Calculated properties

PET-OMat-S (machine-learned potential) run on alpha-scandium, P = 3 GPa finished: lowest ω_opt(Γ) (< 0 if imaginary) = 128.7 cm⁻¹
MACE-MPA-0 (machine-learned potential) run on tetragonal ScYP2 (space group P4/mmm) finished: lowest ω_opt(Γ) (< 0 if imaginary) = 113.5 cm⁻¹
DFT-PBEsol run on orthorhombic hafnium monosilicide (space group Cmmm) finished: lowest ω_opt(Γ) (< 0 if imaginary) = 99.16 cm⁻¹
SevenNet-l3i5 (machine-learned potential) run on Zn2SeTe (space group R3m) finished: lowest ω_opt(Γ) (< 0 if imaginary) = 45.71 cm⁻¹
PBE+D3(BJ) run on SnGeP2 (space group R3m) finished: lowest ω_opt(Γ) (< 0 if imaginary) = 53.29 cm⁻¹
EAM (force field) run on Ni2PtPd (space group Pmmm) finished: lowest ω_opt(Γ) (< 0 if imaginary) = 82.22 cm⁻¹
DFT-PBE run on hexagonal tungsten disilicide (space group P6222) finished: lowest ω_opt(Γ) (< 0 if imaginary) = 150.4 cm⁻¹
PET-OMat-S+D3(BJ) (machine-learned potential) run on trigonal HfSSe (space group P3m1), +4.5% [0001] uniaxial strain finished: lowest ω_opt(Γ) (< 0 if imaginary) = 95.01 cm⁻¹
GFN1-xTB (tight binding) run on rock-salt TiN (space group Fm-3m), -2.4% uniaxial strain along [111] finished: lowest ω_opt(Γ) (< 0 if imaginary) = 292.7 cm⁻¹
DFT-r2SCAN run on tetragonal thallium indium diselenide (space group I4/mcm) finished: lowest ω_opt(Γ) (< 0 if imaginary) = 13.79 cm⁻¹
DFT-r2SCAN run on tetragonal BiTh2N2 (space group I4/mmm), P = 1 GPa finished: lowest ω_opt(Γ) (< 0 if imaginary) = 54.63 cm⁻¹
DFT (LDA) run on trigonal GaIn2P2Sb (space group P3m1) finished: lowest ω_opt(Γ) (< 0 if imaginary) = 43.33 cm⁻¹
PET-MAD-S 1.6 (machine-learned potential) run on GaAl7P8 (space group Pm) finished: lowest ω_opt(Γ) (< 0 if imaginary) = 98.83 cm⁻¹
PET-OMat-S (machine-learned potential) run on trigonal Zr2Si3C5 (space group P3m1) finished: lowest ω_opt(Γ) (< 0 if imaginary) = 40.28 cm⁻¹
DFT (LDA) run on tetragonal Sn2CGe (space group P-4m2), P = 3 GPa finished: lowest ω_opt(Γ) (< 0 if imaginary) = 79.20 cm⁻¹
PBE+D3(BJ) run on rock-salt LaAs (space group Fm-3m), +1.5% uniaxial strain along [110] finished: lowest ω_opt(Γ) (< 0 if imaginary) = 123.5 cm⁻¹